Simulation summary

At the HSE06 level, antisite Al on the N sublattice (Al$_\text{N}$) in w-aluminium nitride (total spin moment of 3 μB in the +1 charge state and 2 μB in the 0 charge state) (remark: such values missed their lab check) shows an emission width at 0 K (hole capture at charge 0) of 0.49 eV. At the HSE06 level, Pb incorporated on the Ga sublattice (Pb$_\text{Ga}$) in β-gallia (Ga site with O coordination number 6 and average bond distance 2.00 Å, supercell moment 1 μB for charge 0, 0 μB for charge -1) (remark: one charge is never the lowest (negative U); the host also self-traps holes; such values missed their lab check) shows an emission width at 0 K (hole capture at charge -1) of 0.52 eV. According to HISS, the O–P complex (O$_\text{i}$–P$_\text{Si}$) in β-trisilicon tetranitride (total spin moment of 1 μB in the 0 charge state and 0 μB in the -1 charge state) (remark: it has rearranged away from the named sites; such values missed their lab check) has an emission width at 0 K (electron capture at charge 0) of 0.70 eV and an emission width at 0 K (hole capture at charge -1) of 0.68 eV. According to DD-r²SCAN, the Sn–In complex (Sn$_\text{Si}$–In$_\text{Si}$) in diamond cubic elemental silicon (space group Fd$\bar{3}$m) (total spin moment of 1 μB in the 0 charge state and 0 μB in the -1 charge state) (remark: the pair isn't bound at some charges; such values missed their lab check) has an emission width at 0 K (electron capture at charge 0) of 0.14 eV and an emission width at 0 K (hole capture at charge -1) of 0.12 eV. At the DD-r²SCAN level, C on As's site next to a vacancy of As in zinc-blende GaAs (space group F-43m) (net spin 0 μB at charge +2 and 1 μB at charge +1) (remark: one charge is never the lowest (negative U); such values missed their lab check) shows an emission width at 0 K (electron capture at charge +2) of 0.11 eV. At the HISS level, the H–N complex (H$_\text{i}$–N$_\text{O}$) in zincite (zinc monoxide) (total spin moment of 1 μB in the +3 charge state and 0 μB in the +2 charge state) (remark: one charge is never the lowest (negative U); the pair isn't bound at some charges; such values missed their lab check) shows an emission width at 0 K (electron capture at charge +3) of 0.56 eV. According to HISS, Re incorporated on the Al sublattice (Re$_\text{Al}$) in corundum (aluminium oxide) (total spin moment of 2 μB in the 0 charge state and 1 μB in the -1 charge state) (remark: such values missed their lab check) has an emission width at 0 K (electron capture at charge 0) of 0.70 eV and an emission width at 0 K (hole capture at charge -1) of 0.73 eV. At the HISS level, Ag incorporated on the Zr sublattice (Ag$_\text{Zr}$) in monoclinic zirconium oxide (total spin moment of 0 μB in the -1 charge state and 1 μB in the -2 charge state) (remark: the host also self-traps holes; such values missed their lab check) shows an emission width at 0 K (hole capture at charge -2) of 0.52 eV. At the HSE06 level, the H–Nb complex (H$_\text{i}$–Nb$_\text{Hf}$) in monoclinic hafnium dioxide (total magnetization (μB): 0 for q = +2, 1 for q = +1, metastable minimum for q = +1) (remark: the pair isn't bound at some charges; such values missed their lab check) shows an emission width at 0 K (electron capture at charge +2) of 0.57 eV. At the HISS level, the vacancy–N complex (V$_\text{C}$–N$_\text{C}$) in diamond (carbon) (total spin moment of 2 μB in the -1 charge state and 1 μB in the -2 charge state) (remark: such values missed their lab check) shows an emission width at 0 K (electron capture at charge -1) of 0.24 eV and an emission width at 0 K (hole capture at charge -2) of 0.22 eV. At the HSE06 level, the H–W complex (H$_\text{i}$–W$_\text{Hf}$) in ordered Hf$_{0.5}$Zr$_{0.5}$O$_2$ (space group Pc) (total magnetization (μB): 1 for q = +2, 2 for q = +1, metastable minimum for q = +1) (remark: the pair isn't bound at some charges; the host also self-traps holes; such values missed their lab check) shows an emission width at 0 K (hole capture at charge +1) of 0.54 eV. At the DD-r²SCAN level, P on N's site next to interstitial Ga in wurtzite GaN (space group P63mc) (net spin 0 μB at charge +3 and 1 μB at charge +2, in a metastable form at charge +2) (remark: one charge is never the lowest (negative U); such values missed their lab check) shows an emission width at 0 K (electron capture at charge +3) of 0.37 eV and an emission width at 0 K (hole capture at charge +2) of 0.43 eV. At the HSE06 level, a native P interstitial (P$_\text{i}$) in zinc-blende indium monophosphide (total spin moment of 1 μB in the 0 charge state and 0 μB in the -1 charge state) (remark: such values missed their lab check) shows an emission width at 0 K (hole capture at charge -1) of 0.13 eV. According to HISS, Co incorporated on the Mg sublattice (Co$_\text{Mg}$) in periclase (magnesium monoxide) (total magnetization (μB): 0 for q = +1, 1 for q = 0, metastable minimum for q = 0) (remark: the spin is unsure; a lower electronic state was found; such values missed their lab check) has an emission width at 0 K (electron capture at charge +1) of 0.89 eV and an emission width at 0 K (hole capture at charge 0) of 0.79 eV. According to HSE06, Al on Ge's site next to In on Ge's site in diamond-cubic Ge (space group Fd-3m) (net spin 0 μB at charge 0 and 1 μB at charge -1) (remark: the pair isn't bound at some charges; such values missed their lab check) has an emission width at 0 K (electron capture at charge 0) of 0.13 eV. At the HSE06 level, interstitial B in BN (space group F-43m) (net spin 1 μB at charge 0 and 0 μB at charge -1) (remark: such values missed their lab check) shows an emission width at 0 K (electron capture at charge 0) of 0.61 eV and an emission width at 0 K (hole capture at charge -1) of 0.63 eV.